{"formula": "CaLiH3", "sg": "Pm-3m, #221", "xc": "r²SCAN", "magnetic moment [μ_B/atom]": 0.00}
{"formula": "SrCa(O2)2", "sg": "I41/amd", "xc": "HSE06", "calculated smallest direct band-gap energy E_g,dir [eV]": 4.68, "D_calc [g cm⁻³]": 4.06}